Calculated properties

We ran r2SCAN on In(Ge) in Mn3Ge in P63/mmc, hexagonal (16.7% In doping) (remark: doubtful: the cell isn't fully relaxed) and found that its density of states within about 0.4 eV of the Fermi level is 0.702 states/eV per atom, its spin polarisation near the Fermi level is -31.77 %, its net spin moment of the cell is 60.72 μB and its largest spin moment on one atom is 3.518 μB.
When Co(Ni) (site 1 of 2) in PtNi2Cu3Al6 in P4mm, tetragonal (sublattice concentration 1/8) is calculated with r2SCAN+rVV10, the density of states within about 0.4 eV of the Fermi level is 0.264 states/eV per atom.
When Cl(O) in plutonium dioxide in Fm-3m, cubic (sublattice concentration 1/16) is calculated with PBEsol (remark: doubtful), the density of states within about 0.4 eV of the Fermi level is 1.217 states/eV per atom and the spin polarisation near the Fermi level is 100 %.
When La6MnRu11Sb12 in Cmm2, orthorhombic is calculated with PBEsol, the density of states within about 0.4 eV of the Fermi level is 0.673 states/eV per atom, the spin polarisation near the Fermi level is -9.41 % and the largest spin moment on one atom is 2.624 μB.
When neutral V(Ba) in Ba3Co4Ge4 in I-43m, cubic (periodic cell with 33 atoms) is calculated with SOGGA, the density of states within about 0.4 eV of the Fermi level is 0.885 states/eV per atom.
When YZrN2 in P4/mmm, tetragonal is calculated with r2SCAN, the density of states within about 0.4 eV of the Fermi level is 0.232 states/eV per atom.
We ran optB88-vdW on vanadium on a lattice site (16-fold site) in niobium in P63/mmc, hexagonal (sublattice concentration 1/36) and found that its density of states within about 0.4 eV of the Fermi level is 0.912 states/eV per atom.
We ran r2SCAN on a neutral H interstitial in CaNbSi2O7 in C2 (33-atom cell) and found that its density of states within about 0.4 eV of the Fermi level is 0.426 states/eV per atom.
We ran r2SCAN on neutral Rh(Ga) (5-fold site) in Ca2Rh4InGa3 in P-4m2, tetragonal (periodic cell with 30 atoms) and found that its density of states within about 0.4 eV of the Fermi level is 0.494 states/eV per atom.
When Pb(Sn) in In4Sn in C2/m, monoclinic (sublattice concentration 1/6) is calculated with vdW-DF3-opt1, the density of states within about 0.4 eV of the Fermi level is 0.480 states/eV per atom.
We ran r2SCAN on neutral V(Ga) in Ta4Ga2N in Pbam, orthorhombic (periodic cell with 28 atoms) and found that its density of states within about 0.4 eV of the Fermi level is 0.442 states/eV per atom.
When Mo(Zr) (next to 6 Au and 4 Pt) in Zr2PtAu3 in P4mm, tetragonal (sublattice concentration 1/8) is calculated with PBEsol, the density of states within about 0.4 eV of the Fermi level is 0.472 states/eV per atom, the spin polarisation near the Fermi level is 3.35 %, the net spin moment of the cell is 0.744 μB and the largest spin moment on one atom is 0.743 μB.
We ran r2SCAN+D3(BJ)-ATM on a neutral Pt vacancy (site 1 of 4) in Ti2Pt9Zn in P4/mmm (24-atom cell) and found that its density of states within about 0.4 eV of the Fermi level is 0.530 states/eV per atom.
We ran HSE06 on Hf6PdAs2 in P31m, trigonal and found that its density of states within about 0.4 eV of the Fermi level is 0.438 states/eV per atom.
When neutral Si(C) (site 2 of 4) in Ti3Ta4SiC4 in P3m1, trigonal (periodic cell with 48 atoms) is calculated with r2SCAN+SOC, the density of states within about 0.4 eV of the Fermi level is 0.457 states/eV per atom.
When a neutral Pt-on-Te antisite in Ti6PtTe2 in P-62m (27-atom cell) is calculated with optB88-vdW, the density of states within about 0.4 eV of the Fermi level is 1.005 states/eV per atom.